First-principles data

At the r2SCAN on r2SCAN+rVV10 geometries level, one N2 molecule in amorphous SiO2 of low density (remark: not checked against measurements; the glass is a bond-switching model) shows a solution energy at the lowest site (from the free gas, negative if bound, median over 5 cells) of -0.08 eV.
At the PBE0-D3(BJ) on r2SCAN+rVV10 geometries level, one HCl molecule in phosphorus-doped oxide (PSG) with 1 P per 8 Si (Si$_{32}$P$_4$O$_{74}$ cell) (remark: not checked against measurements; the glass is a bond-switching model; for the intact gas, which may also react with the glass) shows a solution energy at the lowest site (from the free gas, negative if bound, median over 5 cells) of -0.45 eV.
At the rev-vdW-DF2 on r2SCAN+rVV10 geometries level, one Ne atom in hydrogenated amorphous silicon carbon nitride (SiCN:H) with 39 at.% H (model composition Si$_{36}$N$_{22}$C$_{28}$H$_{54}$) (remark: not checked against measurements; the glass is a bond-switching model) shows a solution energy at the lowest site (from the free gas, negative if bound, median over 5 cells) of -0.09 eV.
At the rev-vdW-DF2 on r2SCAN+rVV10 geometries level, one Ar atom in borophosphosilicate glass with a 3:2:14 molar ratio of boron to phosphorus to silicon (model composition Si$_{28}$B$_6$P$_4$O$_{75}$) (remark: not checked against measurements; the glass is a bond-switching model) shows a solution energy at the lowest site (from the free gas, negative if bound, median over 5 cells) of -0.18 eV.
According to r2SCAN+rVV10, one Ar atom in non-crystalline Si$_4$O$_5$N$_2$ (remark: not checked against measurements; a learned potential made the glass) has a solution energy at the lowest site (from the free gas, negative if bound, median over 5 cells) of -0.10 eV and a solution energy at the lowest site with zero-point energy (from the free gas, negative if bound, median over 5 cells) of -0.08 eV.
At the PBE0-D3(BJ) on r2SCAN+rVV10 geometries level, one CH4 molecule in amorphous Si$_{42}$C$_{10}$O$_{64}$ cell representing H-free SiOC with 9 at.% C (remark: not checked against measurements; the glass is a bond-switching model) shows a solution energy at the lowest site (from the free gas, negative if bound, median over 5 cells) of -0.37 eV.
According to rev-vdW-DF2 on r2SCAN+rVV10 geometries, one N2 molecule in hydrogenated amorphous silicon carbide (a-SiC:H, 42 at.% H, Si$_{40}$C$_{44}$H$_{60}$ cell) (remark: not checked against measurements; the glass is a bond-switching model) has a solution energy at the lowest site (from the free gas, negative if bound, median over 5 cells) of 0.07 eV.
According to rev-vdW-DF2 on r2SCAN+rVV10 geometries, one Ne atom in porous organosilicate glass (SiCOH) with two methyl groups to three Si (modelled as Si27C18O45H54) (remark: not checked against measurements; the glass is a bond-switching model) has a solution energy at the lowest site (from the free gas, negative if bound, median over 5 cells) of -0.08 eV.
At the r2SCAN on r2SCAN+rVV10 geometries level, one Ar atom in fluorine-doped silicate glass (SiOF) with 7 at% F (Si$_{36}$F$_8$O$_{68}$ supercell) (remark: not checked against measurements; the glass is a bond-switching model) shows a solution energy at the lowest site (from the free gas, negative if bound, median over 5 cells) of -0.08 eV.
According to PBE0-D3(BJ) on r2SCAN+rVV10 geometries, one Ne atom in amorphous sp²-bonded BN (remark: not checked against measurements; the glass is a bond-switching model; in some cells counted from a lower form of the glass) has a solution energy at the lowest site (from the free gas, negative if bound, median over 5 cells) of -0.09 eV.
At the r2SCAN on r2SCAN+rVV10 geometries level, one NH3 molecule in a-SiO$_2$ with OH:Si = 1:6 (Si$_{36}$O$_{75}$H$_6$ cell) (remark: not checked against measurements; the glass is a bond-switching model) shows a solution energy at the lowest site (from the free gas, negative if bound, median over 5 cells) of -0.64 eV.
At the rev-vdW-DF2 on r2SCAN+rVV10 geometries level, one Kr atom in SiBCN glass (H atomic fraction 8%, model stoichiometry Si$_{28}$B$_{24}$N$_{54}$C$_8$H$_{10}$) (remark: not checked against measurements; the glass is a bond-switching model; in some cells counted from a lower form of the glass) shows a solution energy at the lowest site (from the free gas, negative if bound, median over 5 cells) of -0.28 eV.
At the r2SCAN on r2SCAN+rVV10 geometries level, one HCl molecule in OSG (SiCOH) with one methyl group per Si atom (modeled as Si$_{22}$C$_{22}$O$_{33}$H$_{66}$) (remark: not checked against measurements; the glass is a bond-switching model) shows a solution energy at the lowest site (from the free gas, negative if bound, median over 5 cells) of -0.22 eV.